DFT results

Q: What does DFT-r2SCAN give for monoclinic CaSr₂O₂I₂ (C2/m)?
A: The Debye temperature from elastic constants is 202.0 K.

Q: What does MEAM (force field) give for tetragonal Ni₃Ti (I4/mmm)?
A: The Debye temperature from elastic constants is 467.6 K.

Task: estimate the DFT-r2SCAN result for orthorhombic AgPd (Pmmn).
Answer: Debye temperature from elastic constants 271.3 K

Q: What does DFT-r2SCAN give for orthorhombic PdK₂O₂ (Immm)?
A: The Debye temperature from elastic constants is 290.1 K.

Q: What does DFT-r2SCAN give for Cs2BaCd2Se4 (C2/m)?
A: The Debye temperature from elastic constants is 156.2 K.

Task: estimate the DFT (LDA) result for hexagonal ZnLaSi (P6̄m2).
Answer: Debye temperature from elastic constants 386.0 K

Q: What does DFT-PBEsol give for orthorhombic Na₃BrI₂ (Imm2)?
A: The Debye temperature from elastic constants is 70.12 K.

Q: What does DFT-PBEsol give for tetragonal AgK₅O₂Po (P4/mmm)?
A: The Debye temperature from elastic constants is 191.9 K.

Task: estimate the DFT-PBEsol result for orthorhombic InCu₂Mn₆ (Immm) (remark: not the ground state; doubtful).
Answer: Debye temperature from elastic constants 480.9 K

Task: estimate the DFT-r2SCAN result for triclinic Ga₃ScLa₄O₁₂ (P1̄) (on the lattice of La4AlGa3O12).
Answer: Debye temperature from elastic constants 539.5 K

Task: estimate the DFT-PBEsol result for Sc4ZrFe5 (P4/mmm) (at 6 GPa).
Answer: Debye temperature from elastic constants 419.1 K

Q: What does DFT-PBEsol give for orthorhombic AlAg₂F₅ (Immm)?
A: The Debye temperature from elastic constants is 285.6 K.

Task: estimate the DFT-r2SCAN result for trigonal GaNiInF₆ (P312).
Answer: Debye temperature from elastic constants 250.9 K

Q: What does DFT-PBEsol give for tetragonal CrBaLi₂O₄ (I4̄2m)?
A: The Debye temperature from elastic constants is 375.2 K.

Task: estimate the DFT-r2SCAN result for MgAgZn2Te4 (Ama2).
Answer: Debye temperature from elastic constants 164.3 K

Q: What does DFT (LDA) give for tetragonal ordered Mg₀.₅Cd₀.₅Te (P4/mmm)?
A: The Debye temperature from elastic constants is 233.7 K.